{"compound": "interstitial H near the interface of Al2SiO5 on GaN(0001)", "system": "2.4 Å into the GaN from interface 2, the N face, (000-1), of GaN against Al2SiO5, bonded to 1 Ga + 1 N at charge +1, bonded to 2 Ga at charge -1", "method": "HISS", "remark": "one site in one model; the same calculation in HSE06 missed its lab check", "(+1/-1) charge transition level above the VBM of GaN [eV]": 3.76}
{"compound": "O-vacancy defect near the interface between Al2O3 and GaN(0001)", "system": "4.8 Å into amorphous Al2O3 from interface 1 (Ga face, (0001), of GaN)", "method": "HISS", "remark": "one site in one model; a metastable level in HSE06; the same calculation in HSE06 missed its lab check", "(+1/0) charge transition level above the VBM of GaN [eV]": 2.04}
{"compound": "N dangling bond backed by three Ga, with the N replaced by Se, near the Si3N4/polar GaN interfaces", "system": "1.0 Å from the Si3N4/N-face GaN(000-1) interface (interface 2), on the GaN side", "method": "hybrid DFT (HSE06)", "remark": "one site in one model; this method missed its lab check", "(+2/+1) charge transition level above the VBM of GaN [eV]": 0.81, "(+1/0) charge transition level above the VBM of GaN [eV]": 1.03}
{"compound": "O on N's site with added H near the interface of pseudomorphic Al0.25Ga0.75N on GaN(0001)", "system": "3.4 Å into the Al0.25Ga0.75N from interface 1, the Ga face, (0001), of GaN against Al0.25Ga0.75N", "method": "DFT (r2SCAN)", "remark": "one site in one model; a metastable level in HSE06; the same calculation in HSE06 missed its lab check", "(+1/0) charge transition level above the VBM of GaN [eV]": 0.97}
{"compound": "gallium dangling bond back-bonded to three N atoms with an Br atom added, near the interface of SiO2 on the polar faces of GaN", "system": "0.7 Å from the SiO2/Ga-face GaN(0001) interface (interface 1), on the GaN side", "method": "TASK", "remark": "one site in one model; a lower structure may be missing; the passivant doesn't stay bonded at the defect; the defect moves or rebonds away from this site; the same calculation in HSE06 missed its lab check", "(0/-1) charge transition level above the VBM of GaN [eV]": 3.01}
{"compound": "O-vacancy defect near the interface between HfO2 and GaN(0001)", "system": "Ga-face (0001) GaN/a-HfO2 interface 1, site 3.3 Å into the HfO2, bonded to 4 Hf", "method": "HISS", "remark": "one site in one model; one charge is only metastable; the glass itself may hold the carrier; not converged with the cell's size; the same calculation in HSE06 missed its lab check", "(0/-1) charge transition level above the VBM of GaN [eV]": 4.34, "(-1/-2) charge transition level above the VBM of GaN [eV]": 4.30}
{"compound": "V_Al near the interface of coherently strained Al0.5Ga0.5N on GaN(0001)", "system": "3.5 Å into the Al0.5Ga0.5N from interface 2, the N-face (000-1) of GaN against Al0.5Ga0.5N, site bonded to 4 N", "method": "TASK", "remark": "one site in one model; a metastable level in HSE06; the defect moves or rebonds away from this site; not converged with the cell's size; the same calculation in HSE06 missed its lab check", "(+3/+2) charge transition level above the VBM of GaN [eV]": 0.39}